{"compound": "Fe2SiB2", "space_group": "I4/mmm", "method": "r²SCAN", "magnetization M [μ_B/atom]": 0.0}
{"compound": "TlAlS2 (thallium aluminum sulfide)", "space_group": "I4/mcm", "method": "r²SCAN+rVV10", "magnetization M [μ_B/atom]": 0.0}
{"compound": "cupric ferrite", "space_group": "Cm", "method": "r²SCAN", "magnetization M [μ_B/atom]": 0.4, "experimental value": "CuFe2O4 (inverse spinel, Fd-3m): saturation moment per atom 0.186 μB"}
{"compound": "K4BeAs2 (potassium beryllium arsenide)", "space_group": "R-3m", "method": "HSE06", "magnetization M [μ_B/atom]": 0.0}